Calculated properties

1. HfZrO4 (Pc), Al on Hf's site next to interstitial H, polar orthorhombic phase, Hf and Zr in alternate (001) planes, charge 0, C1 symmetry, local vibrational mode: the highest of 2, mainly a stretch of O-H: r2SCAN (remark: the neighbours' giving way would lower it by roughly 2%) ν_anh(0→1) of the uncoupled mode 3277 cm^-1, anharmonic wavenumber of the first overtone 6331 cm^-1, anharmonically corrected fundamental band position after H-to-D exchange 2426 cm^-1, anharmonic isotopic frequency ratio ν_H/ν_D 1.351, anharmonic frequency shift relative to the harmonic value -6.0 %
2. silicon (Si), Se_Si-H_i associate, charge +1, C3v symmetry, local vibrational mode: the highest of 2, mainly a stretch of Si-H: r2SCAN ν_anh(0→1) of the uncoupled mode 1876 cm^-1, anharmonic wavenumber of the first overtone 3663 cm^-1, anharmonically corrected fundamental band position after H-to-D exchange 1365 cm^-1, anharmonic isotopic frequency ratio ν_H/ν_D 1.375, anharmonic frequency shift relative to the harmonic value -4.6 %
3. low quartz (silicon dioxide), H_i-H_i associate, charge 0, C2 symmetry, local vibrational mode: the only one, mainly a stretch of H-H: r2SCAN ν_anh(0→1) of the uncoupled mode 4304 cm^-1, anharmonic wavenumber of the first overtone 8397 cm^-1, anharmonic v = 0 → 1 transition wavenumber on deuteration of both H sites 3089 cm^-1, anharmonic isotopic frequency ratio ν_H/ν_D 1.394, anharmonic frequency shift relative to the harmonic value -4.6 %
4. monoclinic HfO2 (P21/c), N on O's site next to interstitial H, charge 0, at a 3-fold site of O, C1 symmetry, local vibrational mode: the highest of 2, mainly a stretch of N-H: r2SCAN ν_anh(0→1) of the uncoupled mode 3244 cm^-1, anharmonic wavenumber of the first overtone 6345 cm^-1, anharmonically corrected fundamental band position after H-to-D exchange 2392 cm^-1, anharmonic isotopic frequency ratio ν_H/ν_D 1.356, anharmonic frequency shift relative to the harmonic value -4.2 %